| Crystal | Symmetry | System | Theory | Remark | Result |
|---|---|---|---|---|---|
| rhombohedral RbCa2O6I | R-3, #148 | - | PBEsol | - | total (electronic + ionic) dielectric constant 9.2 |
| Mg2Y2CuAu3 | I4mm | - | r2SCAN+SOC | - | formation energy from the elements -0.62 eV atom⁻¹ |
| monoclinic Ag2ZnSnSe3S | Cm, #8 | - | r2SCAN0 | - | cell volume per atom 25.3 Å^3/atom |
| tetragonal SrLa | P4/nmm, #129 | keeping the CaLa lattice | revTPSS | doubtful | mean magnitude of the group velocity on the Fermi surface 1.929 10⁵ m/s |
| alpha-germanium monotelluride | - | sheared by +2.25% between the [0001] and [1-100] axes | optB88-vdW | - | frequency of the lowest Γ-point optical mode (negative values denote imaginary frequencies) 95.37 cm-1 |
| LuScTa2O8 | C2 | - | r2SCAN | doubtful | electron effective mass 1.58 m_0 |
| Ca2NiAuN | P4/mmm | - | PBEsol | - | cell volume per atom 17.5 Å^3/atom |
| tetragonal CaAgCuSi2 | I-4m2, #119 | - | AM05 | - | DOS near EF (about ±0.2 eV) 0.282 states/eV per atom; Voigt–Reuss–Hill shear modulus 51.20 GPa; Young's modulus (Voigt–Reuss–Hill average) 130.3 GPa; C11 161.7 GPa; C12 39.34 GPa; C13 71.82 GPa |
| Ni7Al | I4/mmm | - | PBEsol+DMFT | - | max. long-lived d moment (PM state) 0.280 Bohr magnetons; largest instantaneous d-shell moment m_inst 1.041 Bohr magnetons; quasiparticle mass enhancement 1.965 |
| La4NiIn3 | Pmm2 | - | AM05 | - | DOS near EF (about ±0.2 eV) 1.050 states/eV per atom |
| monoclinic GaB3N4 | Pm, #6 | - | PBEsol | - | calculated Eg 2.26 eV |
| orthorhombic Ta2PdSi2 | Immm, #71 | - | LDA | - | DOS near EF (about ±0.2 eV) 0.290 states/eV per atom |